Compound; Case; Theory; Remark; Result
methylated amorphous SiO2 (a model of SiOCH), with 2.8 Si-CH3 and 1.4 OH per nm²; reaction O-H* + SiH3(NiPr2) → O-SiH3* + HNiPr2 (SiH3(NiPr2) = (diisopropylamino)silane), 1.45 nm² cell, gas at 10 Pa; transition-state theory on ωB97M-V//r²SCAN+rVV10; "r2SCAN+rVV10 missed its lab check on sticking probabilities; one patch of a glass that a learned potential made; the slab may have a lower form"; "Arrhenius Ea of the reaction from the adsorbed state at 250 °C 0.37 eV; log10(k/s⁻¹) from the adsorbed state at 250 °C 8.2; log10(k_rev/s⁻¹) at 250 °C 3.4; log10 of the reactive uptake coefficient at 250 °C -3.8"
amorphous Si3N4 with surface densities of 4.3 NH2 and 4.3 NH per nm²; "reaction N-H* + MoCl5 → N-MoCl4* + HCl at a full inhibitor layer of acetic acid (bound by AcOH + NH2* → C2H3O2* + NH3; 4.3 per nm²), less one molecule per cell,, surface cell area 1.16 nm², p = 10 Pa"; transition-state theory on rev-vdW-DF2//r²SCAN+rVV10; "not checked against measurements; a higher saddle may lie on the way; from a constrained structure, not a true saddle; its edge-sharing tetrahedra may be unusually reactive; one patch of a glass that a learned potential made; the slab has a lower form; with estimated vibrations"; "Arrhenius Ea of the reaction from the adsorbed state at 400 °C 0.56 eV; log10(k/s⁻¹) from the adsorbed state at 400 °C 9.0; log10 of the reactive uptake coefficient at 400 °C -1.8"
bare tungsten(110); "reaction HfCpCl3 → Hf(C5H5)Cl2* + Cl* (HfCpCl3 = trichloro(cyclopentadienyl)hafnium) at a full inhibitor layer of acetylacetone (enol) (bound by Hacac → C5H7O2* + ½ H2; 2.7 per nm²), less one molecule per cell,, surface cell area 1.48 nm², p = 10 Pa"; transition-state theory on rev-vdW-DF2//r²SCAN+rVV10; "not checked against measurements; with estimated vibrations"; "Arrhenius Ea of the reaction from the adsorbed state at 250 °C 0.39 eV; log10(k/s⁻¹) from the adsorbed state at 250 °C 9.4; log10(k_rev/s⁻¹) at 250 °C 11.1; log10 of the one-way (forward) rate per site in s⁻¹ at 250 °C, with no reverse reaction 4.1"
bare ruthenium(0001); "reaction Hf(OiPr)4 → C12H27HfO4* + H* (by C-H scission; Hf(OiPr)4 = tetraisopropoxohafnium) at a full inhibitor layer of aniline (bound by aniline → C6H6N* + ½ H2; 1.9 per nm²), less one molecule per cell,, surface cell area 1.57 nm², p = 10 Pa"; transition-state theory on optB88-vdW//r²SCAN+rVV10; "not checked against measurements; with estimated vibrations"; "Arrhenius Ea of the reaction from the adsorbed state at 250 °C 0.92 eV; log10(k/s⁻¹) from the adsorbed state at 250 °C 4.3; log10(k_rev/s⁻¹) at 250 °C 6.8; log10 of the reactive uptake coefficient at 250 °C 0.0"
amorphous Al2O3 with 7.2 OH/nm²; reaction O-H* + TiCl4 → O-TiCl3* + HCl, surface cell area 1.11 nm², p = 10 Pa; transition-state theory on r²SCAN+rVV10; "this method missed its lab check on sticking probabilities; one patch of a glass that a learned potential made; other bonds change too; the slab has a lower form; with estimated vibrations"; "Arrhenius Ea of the reaction from the adsorbed state at 250 °C 0.47 eV; base-10 logarithm of the Arrhenius A factor for reaction from the adsorbed precursor state in s⁻¹ at 250 °C 12.1; log10(k/s⁻¹) from the adsorbed state at 250 °C 7.5; log10(k_rev/s⁻¹) at 250 °C 9.9; log10 of the reactive uptake coefficient at 250 °C 0.0"